α-alumina [R3̄c], (v(Al)–Ge(Al)) defect complex, in its lowest form at each charge by r²SCAN (remark: the spin is unsure; the supercell may bias an open shell's anisotropy; not checked against measurements) → lowest principal elastic dipole moment at charge 0 (positive sign: defect expands the lattice) 3.4 eV, intermediate principal elastic dipole component, charge 0 (sign convention: positive = expansive) 3.4 eV, largest eigenvalue of the defect force-dipole tensor at charge 0 (positive when the defect expands the lattice) 8.8 eV
beta-gallium oxide, (Zn(Ga)–Ge(Ga)) defect complex, in its lowest form at each charge by HSE (remark: not checked against measurements) → lowest principal elastic dipole moment at charge 0 (positive sign: defect expands the lattice) 1.6 eV, intermediate principal elastic dipole component, charge 0 (sign convention: positive = expansive) 1.8 eV, largest eigenvalue of the defect force-dipole tensor at charge 0 (positive when the defect expands the lattice) 1.9 eV